DFT results

We ran PBEsol on r2SCAN+rVV10 geometries on a T-phase (P42/nmc) ZrO2 (112) film with 8 layers of metal ions and vacuum on both sides (both surfaces with 1 × (2 Cl in place of one O) per 37 Å² cell each, indexed to a 3.6 Å × 3.6 Å × 5.2 Å cell) (remark: not checked against measurements; the bare film is only metastable; it may have no barrier to the lower form; only metastable) and found that its reaction energy relative to the bare film per O replaced by 2 Cl, consuming HCl and releasing H2O (negative if favorable) is -2.463 eV.
We ran PBEsol on r2SCAN+rVV10 geometries on a freestanding (011)-oriented Hf0.5Zr0.5O2 thin film 8 cation layers thick, cut from the ferroelectric orthorhombic Pca2_1 phase (polar axis along c, alternating Hf and Zr planes, 4 H2O adsorbed on each surface and 1 H⁺ transferred from the positive to the negative surface per 37 Å² cell) (remark: not checked against measurements; the bare film is only metastable) and found that its cumulative H2O adsorption energy per cell on the initially bare film (negative if energetically favoured) is -10.436 eV.
When a T-phase (P42/nmc) HfO2 (101) film with 5 layers of metal ions and vacuum on both sides (both surfaces with 1 × (2 F in place of one O) per 45 Å² cell each, indexed to a 3.6 Å × 3.6 Å × 5.2 Å cell) is calculated with LDA on r2SCAN+rVV10 geometries (remark: not checked against measurements; the bare film is only metastable; it may have no barrier to the lower form; only metastable), the reaction energy relative to the bare film per O replaced by 2 F, consuming HF and releasing H2O (negative if favorable) is -2.614 eV.